Computed values

Task: estimate the r2SCAN on HSE06 geometries result for Be on C's site next to a vacancy of C in C (Fd-3m) (charge -3, spin 1/2, about Cs symmetry).
Answer: total net spin on beryllium atoms -0.01 electrons and total net spin on carbon atoms 1.01 electrons